aminated monoclinic HfO2(001), with 3.8 bridging NH2 and 3.8 bridging OH per nm², reaction O-H* + SiMe3(NMe2) → O-SiMe3* + HNMe2 (SiMe3(NMe2) = (dimethylamino)trimethylsilane), 1.06 nm² cell, gas at 10 Pa | transition-state theory on optB88-vdW//r²SCAN+rVV10 (remark: r2SCAN+rVV10 missed its lab check on sticking probabilities; an approximate top, which may be no true saddle; the slab has a lower form; with estimated vibrations) | log₁₀ of the net reaction rate per surface site (s⁻¹) at 150 °C, side reactions ignored -17.2 | log₁₀ of the net reaction rate per surface site (s⁻¹) at 250 °C, side reactions ignored -14.6 | log₁₀ of the net reaction rate per surface site (s⁻¹) at 350 °C, side reactions ignored -12.7 | log₁₀ of the net reaction rate per surface site (s⁻¹) at 450 °C, side reactions ignored -11.4